DFT results

formula, space group, case, functional, remark, dissociative adsorption barrier of gas-phase CO2 (RPBE) [eV], dissociation barrier of adsorbed CO2 (RPBE) [eV], RPBE energy of the CO2 dissociation transition state relative to the gas-phase molecule and clean surface [eV], "E_ads(dissociated CO2, adjacent fragments, RPBE) [eV]"
ErPt5Ga2, #139, (114) slab, RPBE, "on (114), C next to Pt, O to Er and Pt", 0.58, 1.09, 0.58, 0.33